Calculated properties

formula; system; functional; remark; ΔPE at 39.9 fs [eV]; ΔPE at 48.6 fs [eV]; ΔPE at 57.1 fs [eV]; ΔPE at 65.6 fs [eV]; ΔPE at 107.8 fs [eV]; ΔPE at 275.8 fs [eV]
rearranged form of bare monoclinic HfO2(001); one impact of a neutral 25 eV Ar atom, incident along the normal, aimed at a point 0.1 Å from the highest Hf atom, on a line that passes 1.72 Å from O at the top and 0.10 Å from Hf 0.9 Å below the top, slab at 0 K, depths below the host's highest atom, negative above it; r²SCAN molecular dynamics; one trajectory, not a mean; 3.00; 3.77; 5.88; 7.13; 7.72; 5.10